Simulation summary

Calculations on BaSrZrTiO6 (No. 216) (+4.5% uniaxial strain along [001]) with rev-vdW-DF2 (remark: doubtful) yield a hole effective mass (harmonic mean over directions) of 1.248 m_e.
With DFT (r2SCAN), we obtain for BaPb3O4 (P-62c) a hole effective mass (harmonic mean over directions) of 0.969 m_e, a Voigt–Reuss–Hill shear modulus of 18.10 GPa, a Hill-averaged Young's modulus of 45.91 GPa, an elastic modulus C11 of 43.68 GPa and an elastic modulus C12 of 25.79 GPa.